Simulation summary

r²SCAN run on Sc3Ru2Sn (space group P4/mmm) finished: reflectance (450 nm) = 47 %, reflectance (550 nm) = 49 %, reflectance (633 nm) = 55 %, reflectance (650 nm) = 56 %
r2SCAN+rVV10 run on PuAcK2Se4 (space group P2/m) finished: sizes of spin moments (with spin-orbit coupling, Pu) = 4.67 μB, net spin moment (with spin-orbit coupling) = 4.85 μB per formula unit
r2SCAN shifted to the HSE06 gap run on Ga3In2P3S3 (space group Pmm2) finished: refractive index at 589 nm (along a) = 2.84, refractive index at 589 nm (along b) = 2.85, refractive index at 589 nm (along c) = 2.85
r²SCAN run on CuIrRh (space group P4/nmm) finished: mean Bader charge (Rh) = -0.07 e, mean Bader charge (Ir) = -0.02 e, mean Bader charge (Cu) = 0.09 e
r2SCAN+rVV10 shifted to the HSE06 gap run on ZnSb2 (space group P21/c) finished: calculated onset above band gap = 0.17 eV, onset of direct absorption at 10 per μm = 1.77 eV, direct absorption at 589 nm = 23 per μm, efficiency of an ideal solar cell 0.5 μm thick by direct absorption = 26.2 %
r2SCAN+U run on Co4Cu3O12 (space group Im-3) finished: mean Bader charge (Cu) = 1.38 e, mean Bader charge (Co) = 1.64 e, mean Bader charge (O) = -0.89 e
r²SCAN run on CrMn3Rh12 (space group P4/mmm) finished: magnetic moment = 0.14 μB per atom
r2SCAN+rVV10 run on Rb4MnPu3S8 (space group R-3m) finished: states at Fermi level with spin-orbit coupling = 0.66 per eV per atom